Formula & Space group & Case & Method & Remark & Smallest-magnitude principal value of the ⁹¹Zr hyperfine tensor [MHz] & ⁹¹Zr hyperfine interaction tensor eigenvalue of second-largest magnitude [MHz] & ⁹¹Zr principal hyperfine coupling constant of largest magnitude [MHz] \\
\hline
monoclinic ZrO2 & P21/c & Cl on O's site next to Nb on Zr's site, charge +1, spin 1/2, on the O site with 3 Zr at a mean 2.09 Å, about C1 symmetry, nucleus: Zr with 7 O at 2.05 to 2.26 Å, 3.48 Å from the atom with the most spin & hybrid DFT (HSE06) & hardly checked against measurements for such a metal; the isotropic part is numerically unsure by about 3 MHz; the isotropic part lacks core polarization & -7.20 & -8.32 & -9.57 \\